Simulation summary

When TiNi2Au (space group Fm-3m) is calculated with r²SCAN, the ΔE_f is -0.3 eV atom⁻¹.